{"compound": "CdZn3B6O13", "space_group": "R3m", "method": "r2SCAN", "pressure derivative of the average refractive index (dn/dP) [10⁻³ per GPa]": -0.40, "highest photoelastic stress coefficient [per TPa]": 3.98, "maximum M_2 (longitudinal acoustic mode) [10⁻¹⁵ s³/kg]": 0.26, "largest Brillouin scattering figure of merit n⁷p²/ρv [10⁻⁹ m² s/kg]": 4.0}
{"compound": "Co4Ge3Sb6Te3", "space_group": "R-3", "system": "(3-1-24) surface, no spin", "method": "r2SCAN", "γ_surf [J m⁻²]": 0.87}
{"compound": "V3O4", "space_group": "I4/mmm", "method": "r2SCAN", "modulus of rigidity (G) [GPa]": 104, "Young's modulus (Y) [GPa]": 265}
{"compound": "ScVB4", "space_group": "P6/mmm", "system": "spin-orbit: if heavy", "method": "r2SCAN", "ρ(300 K) for 8 nm × 8 nm wire (r2SCAN, SOC-corrected where applicable) [μΩ·cm]": 23.5}